{"formula": "ScTiInAl", "sg": "I4/mmm", "xc": "PBEsol", "V/N [Å³ per atom]": 19}
{"formula": "Zn2CdHgS3Se", "sg": "Amm2", "xc": "HSE06", "V/N [Å³ per atom]": 23}
{"formula": "Sc3CuAl3Si2", "sg": "P-62m", "xc": "r2SCAN", "V/N [Å³ per atom]": 17}
{"formula": "Sc2S", "sg": "P4/nmm", "case": "under biaxial strain of +1.5% in the (100) plane", "xc": "r2SCAN+D3(BJ)", "V/N [Å³ per atom]": 20}